Simulation summary

With HSE06 ΔSCF on r2SCAN+rVV10 geometries, we obtain for a surface Al atom (bonded to 3 O, and to I of the adsorbate; 0.3 Å above the adsorbate-free surface's top heavy atom) beside intact adsorbed SiH2I2 on bare α-Al2O3(0001) (coverage 0.73 per nm²) (remark: its lab check passed, but had no case like this; its calibration, in a metal, may not carry over; at best metastable, as a reacted form is lower) an Al 2p3/2 core-electron binding energy (CEBE) from the adsorbate-free substrate's vacuum level on a scale anchored to one measured line of 78.81 eV.